r²SCAN+rVV10 run on Ru (0001), bare, reaction [CH3S]* + Ru(tmm)(CO)3 → [CH3S]Ru(tmm)(CO)2* + CO (Ru(tmm)(CO)3 = tricarbonyl(trimethylenemethane)ruthenium) at a full inhibitor layer of methanethiol (bound by MeSH → CH3S* + ½ H2; 6.3 per nm²), less one molecule per cell,, 1.57 nm² supercell (remark: not checked against measurements; a spectator ligand has slipped on or left its metal; the separated products may be too high) finished: net reaction energy with reactants and products at infinite separation = 0.69 eV
r²SCAN-D4//ωB97X-D3(BJ) run on gas-phase ion-pair formation e⁻ + TaCl4(OiPr) → TaCl3(OiPr)⁺ + Cl⁻ + e⁻ (remark: not checked against measurements) finished: minimum energy thermochemically required for the reaction at 0 K = 6.60 eV
PBEsol on HSE06 geometries run on monoclinic ZnGaInO4 (P2/m, no. 10), manganese on the gallium site (Mn_Ga), row-ordered Ga/Zn, charge state +2, S = 1, approximately Cs symmetry finished: total spin population on the Ga atoms = 0.01 electrons, total spin population on the In atoms = 0.01 electrons, total spin population on the Mn atoms = 1.71 electrons, total spin population on the O atoms = 0.27 electrons, total spin population on the Zn atoms = 0.00 electrons
r²SCAN molecular dynamics run on Si(111), with one Cl on each top Si atom, then modified (Cl replaced by F: 5.2 per nm²), recoil ejection of F from the surface, kick along the outward normal to the F atom, which has 1 F-Si bond to the surface and lies 0.45 Å below the highest atom, 1.15 nm² cell at 0 K (remark: this method missed its lab check on differences between elements' cohesive energies) finished: recoil energy threshold = 6.64 eV, threshold recoil energy normalized to the frozen-atom removal energy = 1.16